According to DD-PBE0 on HSE06 geometries, the Ti-O pair (Ti_Al–O_N) in 2H-AlN (charge -1, spin 3/2, about C1 symmetry, nucleus: Al with 4 N at 1.85 to 1.90 Å, 5.23 Å from the atom with the most spin) has an e²qQ/h of ²⁷Al of 2.51 MHz and a spin density integrated over the atom's Voronoi cell of 0.015 electrons.
According to r²SCAN on HSE06 geometries, the H-Ga pair (H_i–Ga_Al) in alpha-Al2O3 (charge 0, spin 1/2, about C3 symmetry, nucleus: Al with 6 O at 1.85 to 1.99 Å, 2.79 Å from the atom with the most spin, mean of 6 alike) (remark: this charge is never the stable one) has an e²qQ/h of ²⁷Al of 1.80 MHz and a spin density integrated over the atom's Voronoi cell of -0.001 electrons.